Relaxed structures from a DFT study of interstitial Cr in MgZnSe2 (P-4m2)

They can include metastable forms and reference structures, such as a clean host or a free molecule. Learned potentials proposed many of the starting structures, and made any amorphous part.

A periodic cell (CrMg24Se48Zn24, charge +2, atomic moments summing to 3.4 μB), relaxed in r2SCAN+rVV10:
97
Lattice="0 8.1612 11.6317 8.1612 -12.2419 0 8.1612 12.2419 0" pbc="T T T"
Mg 8.179 -8.188 0.012
Mg 8.173 -4.079 0.028
Mg 8.177 -0.019 0.017
Mg 4.091 -0.003 0.055
Mg 12.262 -0.007 0.053
Se 3.959 6.129 1.43
Se 8.178 6.128 1.442
Se 12.391 6.129 1.437
Se 8.172 -6.136 1.533
Se 8.174 2.064 1.502
Se 8.178 10.185 1.49
Se 8.172 -10.215 1.559
Se 4.078 -2.064 1.57
Se 12.281 -2.065 1.573
Se 8.179 -2.042 1.558
Se 4.118 2.049 1.588
Se 12.232 2.047 1.585
Zn 5.958 6.124 2.651
Zn 10.396 6.115 2.658
Zn 6.135 -2.027 2.927
Zn 10.223 -2.029 2.931
Zn 2.049 2.014 2.933
Zn 6.183 2.045 2.908
Zn 10.165 2.035 2.898
Zn 14.297 2.015 2.935
Zn 6.188 10.199 2.889
Zn 10.17 10.195 2.882
Zn 6.187 -6.123 2.962
Zn 10.16 -6.128 2.951
Cr 8.178 6.125 4.241
Se 6.104 -4.076 4.306
Se 10.252 -4.082 4.302
Se 2.05 -0.048 4.301
Se 6.137 0.028 4.3
Se 10.211 0.029 4.302
Se 2.078 4.068 4.307
Se 14.26 4.068 4.308
Se 6.271 4.206 4.297
Se 10.07 4.2 4.295
Se 6.284 8.045 4.292
Se 10.079 8.047 4.289
Se 6.141 12.198 4.306
Mg 8.178 -4.098 5.804
Mg 8.172 -0.065 5.816
Mg 4.094 -0.009 5.822
Mg 12.255 -0.008 5.822
Mg 0.008 4.093 5.815
Mg 4.117 4.114 5.826
Mg 12.219 4.114 5.826
Mg 4.131 8.128 5.822
Mg 12.225 8.128 5.822
Mg 8.176 12.286 5.821
Mg 8.166 3.904 6.091
Mg 8.185 8.362 6.075
Se 8.176 -6.118 7.342
Se 8.181 -2.087 7.34
Se 4.116 2.051 7.317
Se 12.236 2.052 7.314
Se 8.171 6.138 7.333
Se 4.119 10.179 7.325
Se 12.249 10.179 7.325
Se 8.174 14.309 7.343
Se 4.105 6.124 7.358
Se 12.244 6.125 7.356
Se 8.173 1.878 7.458
Se 8.185 10.356 7.486
Zn 6.141 -2.077 8.706
Zn 10.227 -2.077 8.703
Zn 2.044 6.141 8.723
Zn 14.304 6.144 8.718
Zn 6.121 14.302 8.694
Zn 10.229 14.3 8.691
Zn 6.087 2 8.78
Zn 10.262 1.999 8.773
Zn 6.113 6.134 8.758
Zn 10.232 6.133 8.752
Zn 6.088 10.217 8.79
Zn 10.285 10.219 8.792
Se 6.143 -0.053 10.113
Se 10.215 -0.054 10.109
Se 2.074 4.087 10.081
Se 6.161 4.08 10.097
Se 10.185 4.08 10.091
Se 14.274 4.091 10.08
Se 2.075 8.158 10.127
Se 6.127 8.161 10.141
Se 10.228 8.16 10.139
Se 14.28 8.158 10.127
Se 6.103 12.28 10.111
Se 10.258 12.281 10.113
Mg 8.18 12.213 11.55
Mg 8.173 16.361 11.539
Mg 8.177 -4.06 11.62
Mg 4.111 4.133 11.585
Mg 12.233 4.136 11.581
Mg 4.074 12.184 11.62
Mg 12.285 12.186 11.624

A periodic cell (CrMg12Se24Zn12, charge +2, atomic moments summing to 3.3 μB), relaxed in r2SCAN+rVV10 with forces of up to 0.20 eV/Å left:
49
Lattice="-4.0806 -8.1612 -5.8158 4.0806 -8.1612 5.8158 -8.1612 4.0806 5.8158" pbc="T T T"
Zn -2.206 -10.049 -2.909
Zn -6.129 -6.08 -2.948
Zn -2.075 -6.075 -2.9
Se -2.002 -12.19 -1.553
Se -6.103 -8.119 -1.586
Se -6.12 -4.06 -1.558
Se -2.064 -4.035 -1.56
Se -2.075 -8.097 -1.506
Mg -8.169 -3.99 -0.125
Mg -0.026 -16.276 -0.027
Mg -4.102 -12.219 0.008
Mg -4.122 -8.101 -0.006
Mg -0.028 -8.119 -0.004
Mg -4.088 -4.031 -0.03
Mg -0.04 -4.031 -0.041
Mg -0.011 -12.191 0.164
Se -0.005 -14.281 1.523
Se -4.043 -10.158 1.489
Se -0.021 -10.117 1.546
Se -8.223 -6.109 1.488
Se -4.087 -6.068 1.507
Se -0.042 -6.063 1.484
Se -8.21 -2.068 1.516
Se -4.113 -2 1.489
Se -0.054 -1.996 1.481
Zn -6.03 -10.312 2.82
Cr -7.998 -8.145 2.821
Zn -6.14 -2.005 2.838
Zn -2.04 -10.161 2.932
Zn 2.019 -10.164 2.901
Zn 1.924 -6.163 2.868
Zn -2.052 -6.093 2.898
Zn -6.053 -5.964 2.88
Zn -2.092 -1.992 2.854
Se -6.158 -12.244 4.247
Se -1.99 -4.028 4.231
Se -6.217 0.043 4.188
Se -6.096 -8.141 4.347
Se -2.066 -8.117 4.277
Se 2.03 -8.123 4.265
Se -6.151 -4.004 4.281
Mg -4.131 0.063 5.54
Mg -4.046 -4.126 5.664
Mg -0.015 -8.129 5.78
Mg -3.98 -8.146 5.913
Se -4.107 -1.995 7.246
Se 0.004 -6.094 7.306
Se -4.119 -6.043 7.307
Zn -2.05 -6.088 8.632

A periodic cell (CrMg12Se24Zn12, charge +3, atomic moments summing to 2.6 μB), relaxed in r2SCAN+rVV10 with forces of up to 0.12 eV/Å left:
49
Lattice="-4.0806 -8.1612 -5.8158 4.0806 -8.1612 5.8158 -8.1612 4.0806 5.8158" pbc="T T T"
Zn -6.139 -6.384 -3.113
Zn -2.345 -6.136 -2.718
Se -2.068 -12.234 -1.555
Se -2.016 -8.191 -1.578
Se -1.955 -4.078 -1.575
Se -6.121 -8.169 -1.518
Se -6.087 -3.972 -1.464
Mg -4.072 -12.219 -0.034
Mg -8.158 -8.176 0.032
Mg -4.038 -8.189 -0.032
Mg -8.286 -4.209 -0.018
Mg -3.904 -4.209 0.001
Se -8.004 -2.033 1.425
Se -0.019 -14.245 1.472
Se -4.117 -10.201 1.498
Se 0.025 -10.201 1.49
Se -4.095 -6.179 1.532
Se 0.017 -6.163 1.548
Se -8.163 -6.143 1.536
Se -0.015 -2.05 1.486
Se -4.09 -2.028 1.502
Zn -2.046 -10.225 2.684
Zn -2.037 -5.917 2.741
Zn -6.143 -10.198 2.888
Zn -10.222 -6.161 2.859
Zn -6.146 -6.111 2.905
Zn -1.856 -2.069 3.025
Zn -6.104 -2.04 3.092
Se -6.155 -8.161 4.238
Se -6.145 -12.226 4.256
Se -2.049 -8.255 4.327
Se 2.073 -8.157 4.263
Se -6.111 -4.104 4.296
Se -2.08 -4.101 4.315
Se -6.095 0.019 4.31
Mg -8.189 -8.117 5.741
Cr -1.969 -10.183 5.81
Mg -4.232 -8.022 5.801
Mg 0.133 -7.991 5.801
Mg -8.161 -4.076 5.795
Mg -8.119 -0.049 5.839
Mg -4.112 -4.065 5.859
Se -4.084 -2.036 7.344
Se -4.082 -6.096 7.368
Se -0.042 -6.048 7.372
Zn -6.129 -6.089 8.701
Zn -6.086 -2.025 8.732
Zn -2.083 -6.122 8.757
Mg -4.071 -4.092 11.606

A periodic cell (CrMg12Se24Zn12, charge +3, atomic moments summing to 2.6 μB), relaxed in r2SCAN+rVV10 with forces of up to 0.11 eV/Å left:
49
Lattice="-4.0806 -8.1612 -5.8158 4.0806 -8.1612 5.8158 -8.1612 4.0806 5.8158" pbc="T T T"
Zn -2.026 -6.18 -2.888
Zn -5.973 -6.028 -2.928
Zn -2.042 -10.25 -2.836
Se -1.95 -4.102 -1.576
Se -2.023 -12.329 -1.547
Se -6.215 -8.205 -1.532
Se -2.127 -8.197 -1.509
Se -6.138 -4.081 -1.543
Mg -4.03 -4.211 -0.178
Mg -0.055 -8.222 -0.016
Mg -8.151 -4.136 0.017
Mg -4.017 -8.204 0.149
Mg -0.079 -4.132 0.11
Mg -8.156 -8.198 0.294
Se 0.045 -14.322 1.509
Se -4.129 -10.321 1.514
Se 0.003 -10.257 1.493
Se 0.008 -6.194 1.511
Se -4.131 -6.085 1.506
Se -8.183 -2.08 1.506
Se 0.04 -2.06 1.528
Se -4.087 -2.022 1.473
Se -8.18 -6.099 1.601
Zn -2.034 -10.253 2.81
Zn -2.052 -6.183 2.821
Zn -6.131 -10.252 2.938
Zn -6.131 -6.169 2.939
Zn -6.253 -2.234 2.898
Zn -1.914 -2.221 2.893
Cr -4.102 -0.062 2.889
Se -2.125 -8.22 4.175
Se 2.103 -8.231 4.231
Se -6.101 -12.286 4.317
Se -6.124 -8.213 4.264
Se -2.085 -4.18 4.261
Se -6.143 -4.141 4.318
Se -6.047 -0.046 4.315
Mg -0.024 -8.205 5.486
Mg -0.001 -4.048 5.666
Mg -8.147 -8.2 5.791
Mg -4.097 -8.227 5.769
Mg -4.102 -4.134 5.815
Mg -8.162 4.048 5.807
Se 0.012 -6.256 7.314
Se -4.083 -6.198 7.29
Se -4.07 -2.157 7.378
Zn -6.126 -6.16 8.655
Zn -2.176 -6.028 8.707
Zn -6.127 -2.107 8.702

A periodic cell (CrMg12Se24Zn12, charge +1, atomic moments summing to 3.9 μB), relaxed in r2SCAN+rVV10:
49
Lattice="-4.0806 -8.1612 -5.8158 4.0806 -8.1612 5.8158 -8.1612 4.0806 5.8158" pbc="T T T"
Zn -2.08 -10.315 -2.921
Zn -6.128 -6.175 -2.946
Zn -2.104 -6.126 -2.908
Se -6.113 -8.212 -1.563
Se -6.099 -4.143 -1.564
Se -2.029 -12.302 -1.525
Se -2.096 -8.217 -1.461
Se -2.034 -4.131 -1.522
Mg -8.179 -4.118 -0.158
Mg -4.084 -4.125 -0.016
Mg -4.169 -8.211 0.062
Mg 0.001 -8.208 0.117
Se -8.169 -6.218 1.422
Se -8.178 -2.04 1.439
Se -0.004 -14.343 1.502
Se -4.084 -10.263 1.529
Se 0.007 -10.277 1.542
Se -4.066 -6.149 1.526
Se -4.071 -2.091 1.51
Se 0.002 -2.09 1.51
Se 0.002 -6.143 1.55
Zn -6.134 -10.255 2.875
Zn -2.04 -10.255 2.897
Zn 2.038 -10.252 2.922
Zn -6.088 -6.217 2.874
Zn -2.032 -6.161 2.924
Zn 2.042 -6.182 2.918
Cr -8.181 -4.139 2.891
Zn -2.032 -2.1 2.893
Zn -6.081 -2.038 2.875
Se -6.166 -12.299 4.234
Se -6.146 -8.219 4.259
Se -2.029 -8.215 4.267
Se 2.038 -8.216 4.284
Se -6.077 -4.124 4.332
Se -2.043 -4.12 4.288
Se -6.152 -0.035 4.253
Mg -4.087 -8.13 5.723
Mg -4.093 -0.127 5.709
Mg -8.159 -8.211 5.815
Mg 0.001 -8.208 5.804
Mg 0.003 -4.126 5.8
Mg -8.16 -0.055 5.814
Mg -8.167 4.023 5.8
Mg -4.012 -4.127 5.876
Se -4.101 -6.184 7.336
Se 0 -6.168 7.316
Se -4.098 -2.068 7.332
Zn -2.039 -6.172 8.669

A periodic cell (CrMg12Se24Zn12, charge +3, net moment 3 μB), relaxed in HSE06:
49
Lattice="-4.0806 -8.1612 -5.8158 4.0806 -8.1612 5.8158 -8.1612 4.0806 5.8158" pbc="T T T"
Zn -6.102 -6.229 -2.919
Zn -2.009 -10.505 -2.7
Zn -1.994 -5.842 -2.701
Se -2.046 -8.172 -1.676
Se -5.853 -4.106 -1.715
Se -6.148 -8.161 -1.464
Se -2.053 -12.446 -1.402
Se -1.97 -3.877 -1.438
Mg -7.813 -4.09 -0.256
Mg -4.109 -8.204 0.012
Mg -4.02 -4.071 0.048
Se -0.023 -10.207 1.411
Se 0.178 -14.474 1.519
Se -4.114 -6.145 1.482
Se -0.081 -6.093 1.462
Se -8.292 -5.968 1.508
Cr -10.183 -4.092 1.498
Se -8.283 -2.202 1.497
Se -4.083 -2.015 1.513
Se 0.155 -1.864 1.549
Se -4.105 -10.224 1.553
Zn -2.015 -10.141 2.844
Zn -6.092 -6.064 2.918
Zn -2.095 -6.137 2.907
Zn -6.08 -2.103 2.926
Zn -6.118 -10.145 2.956
Zn -2.104 -1.995 2.966
Se 1.794 -8.166 4.17
Se -2.015 -4.066 4.241
Se -2.125 -8.173 4.295
Se -6.154 -8.108 4.272
Se -6.08 -4.082 4.309
Se -6.12 -0.055 4.281
Se -6.095 -12.239 4.556
Mg 3.786 -8.183 5.561
Mg -8.111 -8.228 5.833
Mg -4.147 -8.151 5.817
Mg -0.128 -8.125 5.841
Mg -8.126 -4.052 5.764
Mg -4.016 -4.071 5.819
Mg -4.132 -0.014 5.845
Mg -0.068 -4.096 5.862
Mg -8.068 0.064 5.856
Se -4.021 -6.118 7.361
Se 0.005 -6.112 7.397
Se -4.064 -2.044 7.379
Zn -6.146 -6.076 8.579
Zn -6.188 -2.078 8.605
Zn -2.017 -6.165 8.794

A periodic cell (CrMg12Se24Zn12, charge +2, net moment 4 μB), relaxed in HSE06 with forces of up to 0.10 eV/Å left:
49
Lattice="-4.0806 -8.1612 -5.8158 4.0806 -8.1612 5.8158 -8.1612 4.0806 5.8158" pbc="T T T"
Zn -6.073 -6.244 -2.932
Zn -2.068 -10.406 -2.658
Zn -1.947 -5.93 -2.683
Se -5.901 -4.124 -1.689
Se -6.141 -8.175 -1.465
Se -2.046 -8.16 -1.497
Se -2.039 -12.403 -1.408
Se -1.979 -3.93 -1.444
Mg -7.901 -4.058 -0.264
Mg -4.038 -4.073 0.041
Mg -4.117 -8.173 0.054
Se 0.001 -10.25 1.445
Se 0.176 -14.476 1.515
Se -4.096 -10.225 1.538
Se -4.135 -6.115 1.523
Se -0.066 -6.098 1.499
Se -8.305 -5.959 1.516
Cr -10.184 -4.091 1.522
Se -8.218 -2.132 1.484
Se -4.078 -2.024 1.521
Se 0.082 -1.933 1.55
Zn -2.016 -10.173 2.845
Zn -6.129 -10.174 2.916
Zn -2.094 -6.129 2.918
Zn -6.144 -6.042 2.929
Zn -6.104 -2.059 2.903
Zn -2.068 -2.016 2.941
Se 1.853 -8.172 4.172
Se -6.146 -8.119 4.249
Se -2.1 -8.184 4.28
Se -2.032 -4.072 4.27
Se -6.117 -4.048 4.311
Se -6.129 -0.013 4.27
Se -6.108 -12.241 4.372
Mg 3.861 -8.222 5.565
Mg -8.09 -8.254 5.832
Mg -4.132 -8.152 5.795
Mg -0.091 -8.155 5.818
Mg -8.127 -4.075 5.834
Mg -4.054 -4.05 5.811
Mg -4.138 0.042 5.829
Mg -0.053 -4.106 5.859
Mg -8.082 0.041 5.862
Se -4.034 -6.114 7.319
Se -4.081 -2.004 7.341
Se 0.036 -6.143 7.362
Zn -6.118 -6.107 8.603
Zn -6.166 -2.054 8.63
Zn -2.011 -6.135 8.735

A periodic cell (CrMg12Se24Zn12, charge +1, net moment 5 μB), relaxed in HSE06:
49
Lattice="-4.0806 -8.1612 -5.8158 4.0806 -8.1612 5.8158 -8.1612 4.0806 5.8158" pbc="T T T"
Zn -2.032 -10.246 -2.895
Zn -6.071 -6.117 -2.943
Se -6.15 -4.117 -1.554
Se -2.031 -4.129 -1.558
Se -2.029 -12.296 -1.542
Se -6.076 -8.201 -1.482
Se -2.042 -8.204 -1.525
Mg -4.09 -4.208 -0.105
Mg -8.161 -4.138 -0.002
Mg -8.162 -8.208 0.109
Mg -4.01 -8.21 0.059
Mg -0.088 -4.132 0.06
Se -4.088 -2.14 1.428
Se 0.017 -14.333 1.5
Se -4.099 -10.265 1.516
Se -0.001 -10.249 1.498
Se -4.099 -6.15 1.511
Se -0.004 -6.183 1.52
Se -8.159 -6.147 1.542
Se -8.165 -2.092 1.5
Se 0.016 -2.071 1.517
Zn -6.125 -10.252 2.919
Zn -2.039 -10.25 2.86
Zn -6.121 -6.181 2.919
Zn -2.051 -6.172 2.874
Zn -6.169 -2.159 2.894
Zn -10.192 -2.1 2.897
Zn -2.001 -2.135 2.881
Cr -4.102 -0.058 2.891
Se -2.082 -8.214 4.243
Se -6.116 -12.29 4.301
Se -6.125 -8.216 4.288
Se 2.061 -8.216 4.259
Se -6.112 -4.143 4.3
Se -2.065 -4.139 4.268
Se -6.18 -0.055 4.351
Mg -0.016 -8.201 5.666
Mg -0.005 -4.051 5.725
Mg -8.16 -8.207 5.804
Mg -4.088 -8.219 5.798
Mg -8.161 -4.129 5.801
Mg -4.08 -4.131 5.816
Mg -8.166 4.036 5.799
Se -4.088 -6.182 7.312
Se -0.013 -6.121 7.255
Se -4.075 -2.114 7.349
Zn -6.129 -6.168 8.69
Zn -2.105 -6.12 8.72
Zn -6.122 -2.09 8.709

A periodic cell (CrMg12Se24Zn12, net moment 4 μB), relaxed in HSE06 with forces of up to 0.12 eV/Å left:
49
Lattice="-4.0806 -8.1612 -5.8158 4.0806 -8.1612 5.8158 -8.1612 4.0806 5.8158" pbc="T T T"
Zn -6.243 -6.061 -2.979
Cr -3.559 -7.753 -2.918
Se -2.03 -12.367 -1.592
Se -6.021 -8.157 -1.578
Se -6.109 -4.098 -1.521
Se -1.904 -3.89 -1.455
Se -1.993 -8.639 -1.233
Mg -4.01 -4.114 -0.079
Mg -8.071 -8.153 -0.027
Mg -8.143 -4.028 0.03
Mg -4.072 -8.248 0.133
Se -0.327 -14.283 1.233
Se 0.029 -6.09 1.44
Se 0.029 -10.239 1.498
Se -8.085 -6.12 1.483
Se -4.04 -6.118 1.49
Se -4.019 -2.067 1.461
Se -8.048 -1.975 1.498
Se 0.066 -1.957 1.514
Se -4.096 -10.302 1.577
Zn -6.129 -10.238 2.931
Zn -2.009 -10.232 2.887
Zn -10.086 -6.285 2.879
Zn -6.061 -6.116 2.894
Zn -1.989 -6.129 2.853
Zn -2.021 -2.076 2.86
Zn -6.036 -2.02 2.859
Zn -10.084 -1.864 3.008
Se -2.004 -8.165 4.225
Se 1.979 -8.181 4.171
Se -1.981 -4.091 4.243
Se -6.097 -12.269 4.305
Se -6.074 -8.163 4.265
Se -6.058 -4.065 4.255
Se -6.02 0.008 4.274
Mg -8.148 -8.104 5.707
Mg -4.017 -8.152 5.771
Mg 0.011 -8.183 5.77
Mg -8.039 -4.094 5.833
Mg -4.015 -4.074 5.758
Mg 0.047 -4.1 5.778
Mg -8.029 0.062 5.805
Se -4.057 -6.104 7.272
Se -0.092 -6.145 7.281
Se -4.028 -2.045 7.281
Zn -6.089 -6.11 8.637
Zn -6.092 -2.092 8.626
Zn -2.069 -6.12 8.703
Mg -4.154 -4.099 11.445

A periodic cell (CrMg12Se24Zn12, charge +4, net moment 2 μB), relaxed in HSE06 with forces of up to 0.10 eV/Å left:
49
Lattice="-4.0806 -8.1612 -5.8158 4.0806 -8.1612 5.8158 -8.1612 4.0806 5.8158" pbc="T T T"
Zn -2.092 -10.196 -2.883
Zn -6.504 -6.152 -2.654
Zn -2.057 -6.13 -2.68
Se -2.131 -12.237 -1.552
Se -6.118 -8.212 -1.551
Se -6.045 -4.084 -1.556
Se -2.074 -8.192 -1.497
Se -2.033 -4.061 -1.504
Mg -0.243 -12.066 0.018
Mg -8.097 -8.182 0.035
Mg -4.117 -8.161 0.004
Mg -7.974 -4.241 0.021
Mg -4.038 -4.151 0.025
Mg -0.037 -4.122 0.047
Mg -0.201 -0.199 -0.01
Mg -0.09 -8.129 0.068
Se 0.151 -14.297 1.383
Se -8.343 -2.018 1.383
Se -4.077 -10.195 1.518
Se -0.026 -6.118 1.547
Se -4.088 -2.055 1.466
Se -0.01 -2.095 1.544
Se -0.041 -10.159 1.565
Se -8.171 -6.175 1.591
Se -4.059 -6.165 1.555
Zn -6.144 -10.204 2.691
Zn -6.09 -5.739 2.682
Zn -2.077 -10.161 2.919
Zn 1.959 -10.207 2.945
Zn -2.013 -6.089 2.946
Zn 1.982 -6.111 2.913
Zn -2.059 -2.093 2.866
Zn -5.684 -2.047 3.218
Se 1.979 -8.155 4.257
Se -2.03 -8.145 4.286
Se -2.111 -4.065 4.292
Se -6.18 -4.073 4.386
Se -6.117 0.005 4.375
Se -6.117 -12.081 4.453
Se -6.171 -8.329 4.452
Cr -6.142 -10.201 5.825
Mg -0.009 -8.162 5.793
Mg -3.956 -7.94 5.807
Mg -4.074 -4.061 5.846
Mg -0.079 -4.013 5.762
Se -0.023 -6.077 7.28
Se -4.126 -6.049 7.42
Se -4.143 -2.037 7.355
Zn -2.042 -6.505 8.472

A periodic cell (CrMg12Se24Zn12, charge +6), relaxed in HSE06:
49
Lattice="-4.0806 -8.1612 -5.8158 4.0806 -8.1612 5.8158 -8.1612 4.0806 5.8158" pbc="T T T"
Zn -6.476 -6.159 -2.686
Zn -2.009 -6.131 -2.741
Se -6.066 -8.228 -1.561
Se -6 -4.096 -1.573
Se -2.091 -12.238 -1.53
Se -2.031 -8.187 -1.536
Se -1.985 -4.072 -1.527
Mg -8.048 -8.163 0.032
Mg -4.052 -8.173 -0.018
Mg -0.041 -8.128 -0.007
Mg -7.933 -4.205 0.02
Mg -3.994 -4.147 -0.012
Mg -0.103 -0.234 0.003
Mg -0.2 -12.062 0.067
Se 0.167 -14.317 1.395
Se -8.285 -1.978 1.36
Se -4.053 -10.187 1.534
Se -4.053 -2.068 1.473
Se -0.009 -10.097 1.601
Se -8.116 -6.161 1.579
Se -4.025 -6.153 1.554
Se 0.031 -6.141 1.615
Se 0.047 -2.184 1.57
Zn -6.113 -10.191 2.727
Zn -6.057 -5.747 2.701
Zn -2.03 -2.085 2.816
Zn -2.06 -10.168 2.914
Zn 2.015 -10.207 2.917
Zn -10.165 -6.129 2.911
Zn -2.005 -6.111 2.923
Zn -5.66 -2.045 3.217
Se 2.037 -8.173 4.29
Se -2.016 -8.137 4.296
Se -2.081 -4.069 4.285
Se -6.063 -12.082 4.45
Se -6.182 -8.299 4.442
Se -6.123 -4.069 4.379
Se -6.047 0.004 4.368
Cr -6.108 -10.189 5.823
Mg 0.019 -8.173 5.788
Mg -3.983 -7.895 5.784
Mg -0.046 -4.028 5.779
Mg -8.128 -0.076 5.788
Mg -4.053 -4.035 5.858
Se 0 -6.096 7.284
Se -4.086 -6.016 7.427
Se -4.098 -2.015 7.367
Zn -2.022 -6.512 8.473
Zn -6.088 -2.039 8.755

A periodic cell (CrMg12Se24Zn12, charge +6), relaxed in HSE06:
49
Lattice="-4.0806 -8.1612 -5.8158 4.0806 -8.1612 5.8158 -8.1612 4.0806 5.8158" pbc="T T T"
Zn -6.463 -6.162 -2.702
Zn -2.007 -6.132 -2.745
Se -6.07 -8.228 -1.576
Se -6.001 -4.098 -1.583
Se -2.097 -12.238 -1.53
Se -2.029 -8.194 -1.541
Se -1.977 -4.074 -1.53
Mg -8.05 -8.173 0.018
Mg -4.055 -8.17 -0.031
Mg -0.039 -8.127 -0.01
Mg -7.921 -4.229 0.015
Mg -3.994 -4.155 -0.021
Mg -0.117 -0.229 0.01
Mg -0.202 -12.049 0.057
Se 0.177 -14.306 1.392
Se -8.28 -1.999 1.373
Se -4.062 -10.175 1.538
Se -4.054 -2.072 1.461
Se -0.005 -10.099 1.595
Se -8.114 -6.174 1.577
Se -4.026 -6.156 1.561
Se 0.027 -6.147 1.607
Se 0.047 -2.177 1.56
Zn -6.119 -10.172 2.746
Zn -6.059 -5.759 2.709
Zn -2.033 -2.094 2.817
Zn -2.058 -10.172 2.908
Zn 2.008 -10.194 2.93
Zn -10.17 -6.137 2.907
Zn -1.999 -6.121 2.938
Zn -5.667 -2.048 3.192
Se 2.03 -8.16 4.292
Se -2.023 -8.148 4.3
Se -2.092 -4.072 4.28
Se -6.065 -12.074 4.445
Se -6.124 -4.068 4.371
Se -6.048 -0.003 4.356
Se -6.155 -8.291 4.458
Cr -6.097 -10.187 5.823
Mg 0.009 -8.168 5.793
Mg -3.95 -7.898 5.829
Mg -0.057 -4.023 5.781
Mg -8.121 -0.08 5.794
Mg -4.062 -4.031 5.859
Se -0.006 -6.087 7.286
Se -4.085 -6.005 7.442
Se -4.096 -2.01 7.372
Zn -2.02 -6.486 8.496
Zn -6.095 -2.036 8.749

A periodic cell (CrMg12Se24Zn12, charge +4, net moment 2 μB), relaxed in DD-RSH-CAM:
49
Lattice="-4.0806 -8.1612 -5.8158 4.0806 -8.1612 5.8158 -8.1612 4.0806 5.8158" pbc="T T T"
Zn -2.092 -10.198 -2.882
Zn -6.499 -6.153 -2.656
Zn -2.057 -6.131 -2.67
Se -2.134 -12.24 -1.537
Se -6.119 -8.216 -1.534
Se -2.074 -8.197 -1.479
Se -6.043 -4.082 -1.538
Se -2.031 -4.057 -1.487
Mg -0.248 -12.064 0.019
Mg -8.099 -8.183 0.035
Mg -4.115 -8.163 0.004
Mg -7.973 -4.241 0.02
Mg -4.035 -4.148 0.026
Mg -0.035 -4.122 0.047
Mg -0.204 -0.202 -0.01
Mg -0.09 -8.129 0.068
Se 0.124 -14.298 1.389
Se -8.314 -2.016 1.39
Se -4.071 -10.196 1.5
Se -4.056 -6.166 1.537
Se -0.029 -6.118 1.53
Se -4.097 -2.055 1.453
Se -0.008 -2.097 1.53
Se -0.04 -10.158 1.55
Se -8.173 -6.175 1.574
Zn -6.143 -10.206 2.681
Zn -6.089 -5.742 2.682
Zn -2.075 -10.162 2.92
Zn 1.958 -10.205 2.946
Zn -2.013 -6.088 2.946
Zn 1.98 -6.111 2.91
Zn -2.061 -2.093 2.864
Zn -5.687 -2.047 3.226
Se 1.979 -8.152 4.271
Se -2.028 -8.145 4.302
Se -2.113 -4.064 4.308
Se -6.117 -12.108 4.447
Se -6.173 -8.301 4.445
Se -6.181 -4.082 4.404
Se -6.116 0.016 4.391
Cr -6.142 -10.201 5.825
Mg -0.007 -8.163 5.794
Mg -3.954 -7.936 5.806
Mg -4.076 -4.063 5.846
Mg -0.079 -4.015 5.762
Se -0.015 -6.077 7.262
Se -4.148 -2.038 7.335
Se -4.13 -6.048 7.405
Zn -2.04 -6.498 8.47

A periodic cell (CrMg12Se24Zn12, charge +3, net moment 3 μB), relaxed in DD-RSH-CAM:
49
Lattice="-4.0806 -8.1612 -5.8158 4.0806 -8.1612 5.8158 -8.1612 4.0806 5.8158" pbc="T T T"
Zn -6.097 -6.228 -2.92
Zn -2.007 -10.521 -2.681
Zn -1.99 -5.823 -2.684
Se -2.044 -8.17 -1.672
Se -5.847 -4.104 -1.703
Se -6.145 -8.156 -1.451
Se -2.057 -12.464 -1.38
Se -1.969 -3.858 -1.414
Mg -7.807 -4.091 -0.262
Mg -4.106 -8.203 0.008
Mg -4.02 -4.066 0.053
Se -0.027 -10.206 1.39
Se -0.09 -6.093 1.446
Se 0.185 -14.468 1.506
Se -4.097 -10.225 1.534
Se -4.112 -6.143 1.464
Se -8.294 -5.974 1.493
Cr -10.182 -4.092 1.487
Se -8.283 -2.199 1.484
Se -4.086 -2.011 1.5
Se 0.155 -1.868 1.541
Zn -2.01 -10.14 2.843
Zn -6.115 -10.143 2.946
Zn -6.09 -6.066 2.917
Zn -2.097 -6.139 2.911
Zn -6.08 -2.102 2.93
Zn -2.106 -1.995 2.969
Se 1.791 -8.164 4.185
Se -2.127 -8.178 4.311
Se -6.153 -8.111 4.286
Se -6.08 -4.085 4.324
Se -2.011 -4.069 4.254
Se -6.119 -0.055 4.299
Se -6.096 -12.239 4.561
Mg 3.782 -8.184 5.559
Mg -8.11 -8.228 5.832
Mg -4.146 -8.148 5.816
Mg -0.134 -8.124 5.841
Mg -8.128 -4.051 5.76
Mg -4.015 -4.071 5.815
Mg -4.126 -0.02 5.841
Mg -0.071 -4.101 5.867
Mg -8.067 0.064 5.86
Se -4.026 -6.114 7.348
Se 0.007 -6.116 7.386
Se -4.069 -2.047 7.367
Zn -6.153 -6.07 8.577
Zn -6.195 -2.081 8.601
Zn -2.019 -6.17 8.79
